DFT results

| formula | system | functional | minimum Zn–S bond length [Å] | longest Zn–S bond [Å] | length of the Zn-Cl bond to the adsorbed species [Å] |
|---|---|---|---|---|---|
| bare zinc-blende ZnS(110) | surface Zn atom (bonded to 3 S, and to Cl of the adsorbate; 0.3 Å below the adsorbate-free surface's top heavy atom) beside intact adsorbed SiMe3Cl, adsorbate coverage of 0.82 per nm² | r2SCAN+rVV10 | 2.27 | 2.31 | 2.55 |